Ru<sub>Hf</sub> in monoclinic hafnia (+2 charge state, S = 1, near-C1 symmetry) was studied in r2SCAN on HSE06 geometries, where its combined contribution of all hafnium atoms to the net spin magnetisation equals 0.01 electrons, its combined contribution of all oxygen atoms to the net spin magnetisation equals 0.69 electrons and its combined contribution of all ruthenium atoms to the net spin magnetisation equals 1.30 electrons.